DFT results

Formula  Symmetry  Case  Theory  Remark  Result
hexagonal ZrTiB4 (zirconium titanium boride)  P6/mmm, no. 191  -  LDA  doubtful: it includes the strain energy of another functional's geometry  ΔH_f -1.10 eV per atom
triclinic Ga8P5As3  P1, no. 1  -  HSE06  -  theoretical largest energy gap near the Fermi level 2.088 eV; theoretical HOMO-LUMO gap 2.088 eV
monoclinic Na2Li3SbO5  Cm, no. 8  -  SCAN  doubtful: it includes the strain energy of another functional's geometry  ΔH_f -1.91 eV per atom
tetragonal Cs4Cl3Br  I4/mmm, no. 139  -  PBEsol+D3  -  theoretical lowest direct band-gap energy E_dir 4.466 eV
tetragonal Nb-Ru compound Nb8Ru(101) surface  I4/mmm, no. 139  12.3 Å film  WC  -  near-Fermi-level density of states (DOS, window half-width ≈ 0.2 eV) 0.946 states/eV per atom
hexagonal V-Zn-Al compound V3Zn3Al(0001) surface  P63/m, no. 176  4.3 Å film  PBEsol  -  near-Fermi-level density of states (DOS, window half-width ≈ 0.2 eV) 1.115 states/eV per atom
tetragonal Li2CN2(100) surface  I4/mmm, no. 139  7.3 Å film  PBE0@PBE  -  ionisation energy 6.08 eV
orthorhombic Hf2O (hafnium oxide)  Pnnm, no. 58  -  vdW-DF-cx  doubtful: it includes the strain energy of another functional's geometry  ΔH_f -1.93 eV per atom